Crystal	Space group	System	Functional	Remark	Result
TaCrAlC (tantalum chromium aluminum carbide)	-	(10-10)-cut slab, ~8 Å thick, indexed on the ordered crystal's axes	DFT-PBEsol	-	DOS within ~0.2 eV of E_F 0.869 states/eV per atom; spin polarization P close to the Fermi level -7.05 %; largest atomic spin magnetic moment 1.902 Bohr magnetons
HfZrCoAs (hafnium zirconium cobalt arsenide)	P2_1/m	(100) facet, thickness t = 9.9 Å	mBEEF	-	DOS within ~0.2 eV of E_F 0.672 states/eV per atom
Fe-Al compound Fe3Al2	Fdd2	(010) facet, thickness t = 12.3 Å	DFT-PBEsol	doubtful: the cells may differ in a second way, such as a distortion that only some of them made, so their differences needn't come from the stated change	DOS within ~0.2 eV of E_F 0.755 states/eV per atom; spin polarization P close to the Fermi level -23.74 %; largest atomic spin magnetic moment 2.284 Bohr magnetons
W-Cr compound WCr	Pm-3m	(110) facet, thickness t = 4.2 Å	DFT (r2SCAN)	-	DOS within ~0.2 eV of E_F 1.200 states/eV per atom
Nb-Ir compound NbIr8	I4/mmm	(110) facet, thickness t = 17.4 Å	DFT (r2SCAN)	-	DOS within ~0.2 eV of E_F 0.966 states/eV per atom
Zr-Nb-Ru compound ZrNbRu2	Fm-3m	(110) facet, thickness t = 4.5 Å	TASK	-	DOS within ~0.2 eV of E_F 0.731 states/eV per atom
Sc-Nb-Co compound Sc4NbCo5	P4/mmm	(101) facet, thickness t = 12.1 Å	DFT (r2SCAN)	-	DOS within ~0.2 eV of E_F 0.509 states/eV per atom; spin polarization P close to the Fermi level 33.73 %; largest atomic spin magnetic moment 1.967 Bohr magnetons
Pt5Ge2	C2/c	(110) surface, 9.9 Å film	DFT-PBEsol	-	DOS within ~0.2 eV of E_F 0.558 states/eV per atom
Cu-Al compound Cu3Al	P3m1	-	DFT (r2SCAN)	-	DOS within ~0.2 eV of E_F 0.304 states/eV per atom
Au	R-3m	(0001) facet, thickness t = 4.8 Å	r²SCAN+SOC	-	DOS within ~0.2 eV of E_F 0.312 states/eV per atom
Nb2Hf3C3N2	I4/mmm	(110) facet, thickness t = 9.0 Å	hybrid DFT (HSE06)	-	DOS within ~0.2 eV of E_F 0.210 states/eV per atom
IrPt2	P-3m1	(10-10) surface, 21.5 Å film	DFT (LDA)	-	DOS within ~0.2 eV of E_F 1.485 states/eV per atom
BaCuSn	C2/m	(110) surface, 12.4 Å film	hybrid DFT (HSE06)	-	DOS within ~0.2 eV of E_F 0.458 states/eV per atom
TaWSi (tantalum tungsten silicide)	-	(010)-cut slab, ~9 Å slab cut parallel to the {100} planes of the tetragonal parent structure	DFT (r2SCAN)	-	DOS within ~0.2 eV of E_F 0.811 states/eV per atom
SrLaGe4 (strontium lanthanum germanide)	I-4m2	(100) facet, thickness t = 11.2 Å	hybrid DFT (HSE06)	-	DOS within ~0.2 eV of E_F 0.371 states/eV per atom
NaFeP (sodium iron phosphide)	P4/nmm	(100) facet, thickness t = 11.3 Å	DFT-PBEsol	-	DOS within ~0.2 eV of E_F 0.567 states/eV per atom; spin polarization P close to the Fermi level -22.11 %; largest atomic spin magnetic moment 1.639 Bohr magnetons